{"formula": "(101)-oriented alpha-cristobalite SiO2 with a silanol number of 4.9 OH/nm2 (all single silanols)", "case": "reaction O-Si(OEt)3* + H → O-Si(OEt)2(OCHMe)* + H2 (hydrogen abstraction by a radical; following O-H* + Si(OEt)4 → O-Si(OEt)3* + EtOH; the grafted Si is bonded to one O of the surface), 1.63 nm² supercell", "xc": "HSE06-D3(BJ)//r2SCAN+rVV10 with a CCSD(T) cluster correction", "remark": "not checked against measurements", "activation barrier (from the adsorbed state) [eV]": 0.35, "transition-state energy (relative to the separated reactants) [eV]": 0.41, "reverse barrier (from the adsorbed products) [eV]": 0.64, "overall barrier (largest rise from any state to a later one, desorption included) [eV]": 0.41}
{"formula": "Si(100) (2×1) dimer surface, one NH2 and one H per dimer, NH2 on the same-side atom of successive dimers", "case": "reaction N-H* + InMe3 → N-InMe2* + CH4 (first ligand exchange), 1.18 nm² surface cell", "xc": "r2SCAN+rVV10", "remark": "this method missed its lab check on barriers", "activation barrier (from the adsorbed state) [eV]": 0.99, "transition-state energy (relative to the separated reactants) [eV]": 0.01, "reverse barrier (from the adsorbed products) [eV]": 1.64}